Computed values

Formula & Symmetry & System & Method & Remark & Result \\
\hline
Nb2Pd3Se8 & Pbam & vacant Se site, Wyck. 4h, x/a = 0.07, y/b = 0.38, z/c = 0.5 & hybrid DFT (HSE06) & - & (+/0) charge transition level above the VBM 0.31 eV; (+/0) charge transition level below the CBM 0.69 eV \\
Ag2SnTeSe2 & Cmc21 & Sb on Sn's site & hybrid DFT (HSE06) & - & (+/0) charge transition level above the VBM 0.40 eV; (+/0) charge transition level below the CBM 0.34 eV; (0/-) charge transition level above the VBM 0.49 eV; (0/-) charge transition level below the CBM 0.25 eV \\
Ag2VO2(AsO4) & P-1 & substitutional Sr on the Ag site, Wyckoff site 2i, x = 0.31, y = 0.6, z = 0.65 & r²SCAN with HSE06 band edges & further charges may be stable & (+/0) charge transition level above the VBM 2.34 eV; (+/0) charge transition level below the CBM 0.56 eV \\
AgZnGaS3 & Cm & substitutional Cr on the Zn site & hybrid DFT (HSE06) & - & (+/0) charge transition level above the VBM 0.16 eV; (+/0) charge transition level below the CBM 1.78 eV; (0/-) charge transition level above the VBM 1.87 eV; (0/-) charge transition level below the CBM 0.06 eV \\
4H-zinc(II) sulfide & - & native S interstitial & hybrid DFT (HSE06) & - & (2+/+) charge transition level above the VBM 0.23 eV; (2+/+) charge transition level below the CBM 3.17 eV; (+/0) charge transition level above the VBM 0.61 eV; (+/0) charge transition level below the CBM 2.79 eV; (0/2-) charge transition level above the VBM 3.14 eV; (0/2-) charge transition level below the CBM 0.26 eV \\
magnesia & Fm-3m & F-vacancy pair (F_O–Va_Mg) & PBE0 & - & (2+/+) charge transition level above the VBM 0.38 eV; (+/0) charge transition level above the VBM 0.66 eV; (0/-) charge transition level above the VBM 1.13 eV \\
RuSbS & P21/c & O on S's site & hybrid DFT (HSE06) & - & (+/0) charge transition level above the VBM 0.08 eV; (+/0) charge transition level below the CBM 1.46 eV; (0/-) charge transition level above the VBM 1.10 eV; (0/-) charge transition level below the CBM 0.44 eV; (-/2-) charge transition level above the VBM 1.25 eV; (-/2-) charge transition level below the CBM 0.29 eV \\
CaBi2HfO6 & R3 & vacant O site, 9b site (0.03, 0.75, 0.61) & DD-RSH-CAM & further charges may be stable & (2+/0) charge transition level above the VBM 3.10 eV; (2+/0) charge transition level below the CBM 1.86 eV \\
PtOF2 & Pca2_1 & native F interstitial & hybrid DFT (HSE06) & - & (+/0) charge transition level above the VBM 0.15 eV; (+/0) charge transition level below the CBM 2.26 eV; (0/-) charge transition level above the VBM 2.37 eV; (0/-) charge transition level below the CBM 0.05 eV \\
Ac3Si2S8I & C2/c & vacant Si site & r²SCAN+rVV10 with HSE06 band edges & further charges may be stable & (4+/2+) charge transition level above the VBM 0.05 eV; (4+/2+) charge transition level below the CBM 3.96 eV; (2+/0) charge transition level above the VBM 1.48 eV; (2+/0) charge transition level below the CBM 2.52 eV; (0/2-) charge transition level above the VBM 1.86 eV; (0/2-) charge transition level below the CBM 2.15 eV \\
wurtzite ZnO & P63mc & Mg on Zn's site next to Sn on Zn's site & DFT (r2SCAN) & - & (2+/+) charge transition level above the VBM 1.26 eV \\
hafnium(IV) iodide & C2/c & substitutional Zr on the Hf site & r²SCAN+rVV10 with HSE06 band edges & - & (0/-) charge transition level above the VBM 2.64 eV; (0/-) charge transition level below the CBM 0.22 eV \\
MgCdSe2 & P-4m2 & Cd vacancy & hybrid DFT (HSE06) & further charges may be stable & (2+/0) charge transition level above the VBM 0.77 eV; (2+/0) charge transition level below the CBM 1.73 eV; (0/2-) charge transition level above the VBM 1.14 eV; (0/2-) charge transition level below the CBM 1.36 eV \\
BiGaIr2S6 & P21/m & F on S's site, site 2e at 0.05 0.25 0.8 & r²SCAN with HSE06 band edges & - & (+/-) charge transition level above the VBM 0.88 eV; (+/-) charge transition level below the CBM 0.76 eV \\
rock-salt lead sulphide & - & substitutional P on the S site & hybrid DFT (HSE06) & - & (0/-) charge transition level above the VBM 0.00 eV; (0/-) charge transition level below the CBM 0.81 eV \\
corundum (aluminium oxide) & - & substitutional As on the Al site & r²SCAN with HSE06 band edges & - & (2-/4-) charge transition level above the VBM 7.75 eV; (2-/4-) charge transition level below the CBM 0.34 eV \\
LiBeN & P2_1/c & substitutional Al on the Be site & r²SCAN with HSE06 band edges & - & (+/0) charge transition level above the VBM 2.93 eV; (+/0) charge transition level below the CBM 0.97 eV; (0/-) charge transition level above the VBM 3.43 eV; (0/-) charge transition level below the CBM 0.47 eV \\
monoclinic zirconium oxide & - & Y-vacancy pair (Y_Zr–Va_O) & DFT (r2SCAN) & - & (+/0) charge transition level above the VBM 3.08 eV; (0/-) charge transition level above the VBM 3.75 eV \\
AgCu2PS4 & I-42m & Sr on Ag's site & hybrid DFT (HSE06) & - & (+/-) charge transition level above the VBM 1.91 eV; (+/-) charge transition level below the CBM 0.62 eV \\
defect chalcopyrite zinc selenogallate & - & Se on the Zn site & DD-RSH-CAM & - & (-/2-) charge transition level above the VBM 2.17 eV; (-/2-) charge transition level below the CBM 0.82 eV \\
1T-hafnium disulphide & P-3m1 & vacant Hf site & hybrid DFT (HSE06) & - & (2+/0) charge transition level above the VBM 0.30 eV; (2+/0) charge transition level below the CBM 1.56 eV; (0/2-) charge transition level above the VBM 1.19 eV; (0/2-) charge transition level below the CBM 0.67 eV; (2-/4-) charge transition level above the VBM 1.86 eV; (2-/4-) charge transition level below the CBM 0.00 eV \\
ordered In0.5Al0.5Sb & R3m & H in an interstitial position & r²SCAN+rVV10 with HSE06 band edges & - & (+/-) charge transition level above the VBM 0.31 eV; (+/-) charge transition level below the CBM 0.85 eV \\
AgHg2AlS4 & I-42m & vacant Ag site & hybrid DFT (HSE06) & further charges may be stable & (+/-) charge transition level above the VBM 0.41 eV; (+/-) charge transition level below the CBM 1.15 eV \\
InGa2Te3 & C2/m & substitutional O on the Te site, Wyckoff site 4i, x = 0.47, y = 0, z = 0.68 & hybrid DFT (HSE06) & further charges may be stable & (0/2-) charge transition level above the VBM 1.54 eV; (0/2-) charge transition level below the CBM 0.07 eV \\